InMgZr2 (Cmmm) by PBEsol => mean density of states in a window of roughly ±0.2 eV centred on E_F 0.781 states/eV per atom, average Fermi velocity 3.454 10⁵ m/s, shear modulus (VRH average) 42.40 GPa, Hill-averaged Young's modulus 109.7 GPa, Drude plasma energy ħω_p averaged over directions 4.154 eV, bulk resistivity × MFP, directional mean 13.24 10⁻¹⁶ Ω m²
Ag3In (P63/mmc), on the lattice of Pd3In by PBEsol => e-ph resistivity at 300 K (I ∥ ab) 4.108 μΩ-cm, phonon-limited resistivity along the c axis at 300 K 2.928 μΩ-cm, λ_e-ph 0.209, electron mean free path at 300 K 26.84 nm
VBi2O5 (Cmc2_1) by r2SCAN => theoretical electronic band gap 0.00 eV
CdPb2I6 (P-31m), -2.25% (0001) biaxial strain by rev-vdW-DF2 => theoretical minimum vertical band gap 2.523 eV
Al2AgNaS4 (I-4), +1% (001) biaxial strain by HSE06 => theoretical minimum vertical band gap 3.783 eV, strain energy 0.640 meV atom⁻¹, mean in-plane stress σ_∥ (positive = tensile) 0.462 GPa
LaAgZn2 (R3m) by MACE-MPA-0 (machine-learned potential) => single-crystal elastic constant C44 25.19 GPa, isotropic Poisson ratio (VRH) 0.341, v_L (polycrystal) 3.497 km s⁻¹, shear sound speed (polycrystalline) 1.718 km s⁻¹, θ_D from elastic constants 204.1 K
In7N3As3Sb (Imm2), under uniaxial strain of -1.6% in the [001] direction by PBEsol (remark: without LO-TO splitting) => highest-frequency Γ mode without LO–TO splitting 486 1/cm
Fe2GaV (P4/mmm) by PBEsol+DMFT => max. long-lived d moment (PM state) 0.187 Bohr magnetons, largest instantaneous d-shell magnetic moment 1.794 Bohr magnetons, ratio of the quasiparticle effective mass to the band mass 1.367